Computed values

We ran r²SCAN on r²SCAN+rVV10 geometries on a surface N atom (bonded to 3 Si; 2.0 Å below the adsorbate-free surface's top heavy atom; N-Si 1.73 to 1.75 Å) beside intact adsorbed O3 on β-Si₃N₄ (101̄0) surface without adsorbates (coverage 0.76 per nm²) (remark: a bond of the surface opens) and found that its ground-state Bader charge of N is -2.31 e and its N Bader charge (core-hole state, incl. hole charge) is -1.73 e.